We ran r²SCAN+U on Cr₂Ni₃O₈ (#20) (remark: without LO-TO splitting) and found that its highest zone-center phonon is 845 cm⁻¹.